First-principles data

TiNi3 (Fmmm) by AM05 → density of states within about 0.4 eV of the Fermi energy 0.990 states/eV per atom
NaAlSnTeSe3 (P1), under an applied pressure of 4 GPa by optB86b-vdW → calculated bandgap 1.5 eV